tetragonal Sr2CaTi3O9 (space group P4/mmm) | r²SCAN | V_zz at the Sr nucleus 0.197 ×10²¹ V/m² | EFG asymmetry parameter η at the Sr site 0.00 | Sr quadrupolar coupling constant C_Q (absolute value) 1.45 MHz | maximum strontium nuclear quadrupole resonance (NQR) frequency 0.242 MHz | V_zz at the Ca nucleus -0.147 ×10²¹ V/m² | EFG asymmetry parameter η at the Ca site 0.00
hexagonal HfZr5 (space group P6/mmm) | r²SCAN | reflectivity for light of wavelength 450 nm 58 % | reflectivity for light of wavelength 550 nm 58 % | reflectivity for light of wavelength 633 nm 55 % | reflectivity for light of wavelength 650 nm 55 %
tetragonal BaIr2Ge2 (space group I4/mmm) | r²SCAN | imaginary part of the interband dielectric function at 0.5 eV 18 | imaginary part of the interband dielectric function at 0.75 eV 16 | imaginary part of the interband dielectric function at 1 eV 15 | imaginary part of the interband dielectric function at 1.25 eV 17 | imaginary part of the interband dielectric function at 1.5 eV 18 | imaginary part of the interband dielectric function at 2 eV 13
orthorhombic BaPd (space group Pnma) | r²SCAN | reflectivity for light of wavelength 450 nm 42 % | reflectivity for light of wavelength 550 nm 41 % | reflectivity for light of wavelength 633 nm 41 % | reflectivity for light of wavelength 650 nm 41 %
triclinic Hg2F5 (space group P-1) | r²SCAN | effective electron mass at 12° to the [1−10] direction 3.0 m_e | effective electron mass at 12° to the [111] direction 8.5 m_e | effective electron mass at 14° to the [10−1] direction 38 m_e
tetragonal MgCd4Se5 (space group I-4) | GW (G₀W₀@r²SCAN) | calculated direct gap E_g^dir 2.25 eV | quasiparticle weight at the valence band maximum 0.78 | quasiparticle weight at the conduction band minimum 0.81 | calculated band gap in the presence of spin-orbit coupling 2.13 eV | calculated smallest same-k valence-to-conduction gap with SOC 2.13 eV
rhombohedral Cs3Rb3CdI8 (space group R-3m) | r²SCAN+rVV10 | I 5p electron count per atom (filled states) 5.7 | normalized first moment of the occupied I 5p projected density of states about the VBM -0.58 eV
Nb3V2Mo3 (space group Immm) | r²SCAN (remark: metallic, and in good metals electrons carry most of the heat) | Pugh ratio (K/G) 2.83 | longitudinal speed of sound 5.98 km/s | transverse acoustic velocity 2.93 km/s | average sound velocity 3.29 km/s | T_D 390 K | minimum lattice thermal conductivity 1.0 W/m·K
monoclinic Sr2Mg3Zn2 (space group C2/m) | r²SCAN | Zn quadrupolar coupling constant C_Q (absolute value) 6.40 MHz | maximum zinc nuclear quadrupole resonance (NQR) frequency 1.76 MHz
rhombohedral CsNpCl6 (space group R-3m) | r²SCAN+U | average atomic basin volume of cesium from Bader analysis 39.4 Å3 | average atomic basin volume of neptunium from Bader analysis 17.0 Å3 | average atomic basin volume of chlorine from Bader analysis 35.0 Å3
monoclinic Cs2PuB2O7 (space group C2/c) | r²SCAN+U | B quadrupolar coupling constant C_Q (absolute value) 2.45 MHz | maximum boron nuclear quadrupole resonance (NQR) frequency 1.26 MHz
tetragonal Ba5Pd2Sn (space group I4/mcm) | r²SCAN | volume per atom 37.9 Å³ per atom